Calculated properties

| Formula | Space group | System | Method | Remark | Result |
|---|---|---|---|---|---|
| Cl3FNp | C2/m | - | r2SCAN+rVV10 | - | theoretical monolayer bandgap Eg 1.26 eV; theoretical single-layer minimum direct Eg (same spin channel) 1.27 eV |
| AlIrMnPd | I-4m2 | - | r²SCAN | - | Vzz(Ir) 11.1 ×10²¹ V/m²; iridium electric field gradient (EFG) asymmetry parameter 0.00 |
| Ga12S35Se53 glass | - | - | r²SCAN | - | static dielectric constant 8.067 |
| L-SbOF | Pnma | Cl on O's site, in the growth that favours it most | r2SCAN+rVV10 with HSE06 band edges | further charges may be stable | defect formation energy E^f for a mid-gap Fermi level 1.58 eV |
| Ir2La4Sb | Cmcm | - | r²SCAN | - | La–Ir nearest-neighbor distance 2.75 Å; La–Sb nearest-neighbor distance 3.24 Å |
| Au2NiO6Sc | C2/c | - | r2SCAN+U | - | Vzz(Au) -13.8 ×10²¹ V/m²; gold electric field gradient (EFG) asymmetry parameter 0.57 |
| AlCa2 | C2/m | - | r²SCAN | - | density of states at the Fermi level 0.59 per eV per atom; γ_bare 4.17 mJ/(mol K²) |
| rhombohedral BiFeO3(11-20) deposited on orthorhombic BaB2Se6(001) | - | - | r2SCAN+rVV10 | - | interfacial work of separation 0.54 J m-2; interface dipole potential step ΔV -1.12 eV |
| CaCs2F6Na | Fm-3m | - | HSE06 | - | largest absolute integrated magnetization in any F atomic sphere 0.17 Bohr magnetons |
| MnPt2Rh | Cmmm | - | r2SCAN + spin-orbit coupling | - | Mn orbital moment for magnetization along the a axis 0.035 Bohr magnetons; Rh orbital moment for magnetization along the a axis 0.008 Bohr magnetons; μ_orb of Mn (spins ∥ b) 0.023 Bohr magnetons; μ_orb of Rh (spins ∥ b) 0.012 Bohr magnetons |
| B4FeIr2Rh2Y2 | Fmmm | - | r²SCAN | - | iron electric field gradient (EFG) asymmetry parameter 0.56 |
| alpha-Ga4GeO8 | - | Al incorporated on the Ge sublattice, under the most favorable growth conditions for the defect | r2SCAN with HSE06 band edges | - | defect formation energy ΔHD,q (q = +1, EF = EV) 1.46 eV; defect formation energy ΔHD,q (q = 0, EF = EV) 1.59 eV; defect formation energy ΔHD,q (q = -1, EF = EV) 3.05 eV |